Within r2SCAN, Ag1 H2 Na1 (space group No. 122) is found to have a shallow-acceptor binding energy (hydrogenic effective-mass model) of 185.07 meV, an effective acceptor Bohr radius a_A of 4.7 Å, an ionisation energy of a hydrogen-like donor of 92.66 meV, an effective donor Bohr radius a_D of 9.1 Å and a static dielectric constant for point-charge screening of 8.5.

tetragonal perovskite lead(II) titanate was studied in r2SCAN, where its shallow-acceptor binding energy (hydrogenic effective-mass model) equals 8.42 meV, its effective acceptor Bohr radius a_A equals 24.0 Å, its ionisation energy of a hydrogen-like donor equals 30.64 meV, its effective donor Bohr radius a_D equals 6.4 Å and its static dielectric constant for point-charge screening equals 36.6.

Within r2SCAN, Na2MgZnH6 (space group R-3) is found to have a shallow-acceptor binding energy (hydrogenic effective-mass model) of 81.89 meV, an effective acceptor Bohr radius a_A of 5.0 Å, an ionisation energy of a hydrogen-like donor of 18.84 meV, an effective donor Bohr radius a_D of 22.6 Å and a static dielectric constant for point-charge screening of 17.0.

RbMgH3 (space group Pm-3m) was studied in r2SCAN, where its shallow-acceptor binding energy (hydrogenic effective-mass model) equals 191.19 meV, its effective acceptor Bohr radius a_A equals 4.2 Å, its ionisation energy of a hydrogen-like donor equals 76.01 meV, its effective donor Bohr radius a_D equals 10.6 Å and its static dielectric constant for point-charge screening equals 8.9.

Within r2SCAN, cubic barium metastannate is found to have a shallow-acceptor binding energy (hydrogenic effective-mass model) of 145.46 meV, an ionisation energy of a hydrogen-like donor of 9.58 meV, an effective donor Bohr radius a_D of 41.1 Å and a static dielectric constant for point-charge screening of 18.3.